First-principles data

* Sc3VO (P4/mmm): PBEsol+DMFT at 600 K with a fixed double counting magnetic ions' share of the states at the poorer edge of the gap by DMFT, taken as 0 if there is no gap or a wide band sets it 0.00 %
* Os4FeWSc2B2 (P4/mbm): r2SCAN meta-GGA bulk modulus 266 GPa
* Pt7Ni2 (P-31m): r2SCAN meta-GGA density 18.79 g/cm³, energy above competing phases -3 meV/atom, cohesive energy 5.55 eV/atom, states at Fermi level 0.65 per eV per atom
* AuCaAs (P6_3/mmc): r2SCAN+rVV10 volume 22.0 Å³ per atom
* TiLa2S5 (Pnma), NSP calculation: r2SCAN+rVV10 volume 20.9 Å³ per atom
* V5As2Se4 (Pnnm): r2SCAN+rVV10 formation energy -0.89 eV per atom
* Cr3As7 (Im-3m): r2SCAN meta-GGA density 7.17 g/cm³, energy above competing phases 274 meV/atom, cohesive energy 3.03 eV/atom
* V2P (Pnma), (112) surface: r2SCAN meta-GGA surface energy 1.99 J/m²
* MoY3N5 (P2_1/m): HSE06 hybrid DFT theoretical band gap 2.25 eV
* ZnCr2Sc (P4mm): r2SCAN meta-GGA magnetic moment 0.00 μB per atom
* Al6TeO12 (R-3): HSE06 hybrid DFT magnetic moment 0.00 μB per atom
* Fe5B12N12S5 (C2/m): r2SCAN meta-GGA volume 12.7 Å³ per atom
* Te2S5 (P2_12_12_1): r2SCAN meta-GGA density 3.63 g/cm³, energy above competing phases 60 meV/atom, cohesive energy 2.70 eV/atom
* HfInScS5 (I4_1/amd): r2SCAN+rVV10 density 4.49 g/cm³, energy above competing phases 35 meV/atom, cohesive energy 5.19 eV/atom
* Y2Ba2S5 (C2/m): r2SCAN meta-GGA volume 28.2 Å³ per atom
* InAsSe3 (R-3m): r2SCAN+rVV10 density 5.84 g/cm³, energy above competing phases 37 meV/atom, cohesive energy 3.13 eV/atom, states at Fermi level 0.06 per eV per atom